DFT results

| compound | space group | functional | computed band gap E_g [eV] |
|---|---|---|---|
| PuMoN3 | P21/m | HSE06 | 0.70 |